Q: What does HSE06 give for a Ta-for-Si substitution in 4H-SiC (P6₃mc) (4H polytype, charge -1, spin 1, on the quasi-cubic site of Si, about C3v symmetry, nucleus: Si with 4 C at 1.84 to 1.92 Å, 2.89 Å from the atom with the most spin, mean of 3 alike) (remark: the isotropic part lacks core polarization)?
A: The ²⁹Si isotropic hyperfine coupling constant is -26.6 MHz and the anisotropic part b of the silicon-29 hyperfine interaction (where A∥ = a + 2b) is -0.45 MHz.

Q: What does DD-PBE0 on HSE06 geometries give for Pt on Si's site next to Se on Si's site in diamond cubic Si (Fd-3m) (charge 0, spin 1, about C3v symmetry, nucleus: Si with 4 Si at 2.36 Å, 3.81 Å from the atom with the most spin, mean of 6 alike) (remark: the ground state is unsure; sensitive to the k-mesh; rough, as it's sensitive to the k-mesh; the isotropic part lacks core polarization)?
A: The ²⁹Si isotropic hyperfine coupling constant is -19.4 MHz and the anisotropic part b of the silicon-29 hyperfine interaction (where A∥ = a + 2b) is -1.83 MHz.